- Y-Fe-Ga compound Y₈FeGa₂ (space group #12): PBEsol lowest zone-centre optic mode frequency (negative when imaginary) 39.41 cm^-1
- barium calcium zinc sulfide BaCaZnS₃ (space group #63), V_Zn (q = 0) center, supercell of 36 atoms: r2SCAN total magnetic moment per cell 1.984 μ_B, largest atomic spin magnetic moment 0.594 μ_B
- CsCuF3 (space group I4/mcm): HSE06 density of states N(E) averaged over approximately E_F ± 0.4 eV 0.145 states/eV per atom
- Zr-Ti-Zn-Ga compound ZrTiZnGa (space group #119), (100) surface, film 6.2 angstroms in thickness: HSE06 theoretical band gap 0.0 eV